Calculated properties

1. Sc2Th2O7 (Fd-3m): DFT-r2SCAN crystallographic density D$_{x}$ 7.41 g/cm^3, decomposition energy ΔE$_{d}$ (compound minus competing phases) 155 meV atom⁻¹, atomization energy per atom 7.51 eV/atom
2. Gd$_{7}$Cu$_{16}$MgO$_{32}$ (P1): r2SCAN+U crystallographic density D$_{x}$ 7.16 g/cm^3, decomposition energy ΔE$_{d}$ (compound minus competing phases) 18 meV atom⁻¹
3. Ni2VPb (Pmm2): DFT-r2SCAN crystallographic density D$_{x}$ 9.52 g/cm^3, decomposition energy ΔE$_{d}$ (compound minus competing phases) 137 meV atom⁻¹, atomization energy per atom 4.23 eV/atom, density of states at the Fermi energy 0.68 per eV per atom
4. CaBiO(CO3)F (C2/m): DFT-r2SCAN crystallographic density D$_{x}$ 5.63 g/cm^3, decomposition energy ΔE$_{d}$ (compound minus competing phases) 42 meV atom⁻¹, atomization energy per atom 5.25 eV/atom [lab value: CaBiO(CO3)F (kettnerite, P4/nmm): density = 5.85 g/cm³ (X-ray cell)]